Simulation summary

α-cristobalite SiO2(101) with a single-silanol density of 4.9 nm⁻², band of the Hf-Cl stretch of Cl bonded to Hf (the lower in wavenumber of 2 such; one mode per cell) at the reacting site after the step Si-O-H* + HfCl4 → Si-O-HfCl3* + HCl (earlier: SiCl4 binds at O-H and loses Cl as HCl, then H2O replaces the grafted group's Cl with OH, releasing HCl (three times)), 1.6 nm² supercell by r2SCAN+rVV10 (remark: the product may have lower forms; less sure, as it couples to atoms that were held) → portion of the band attributable to the stated motion 76 %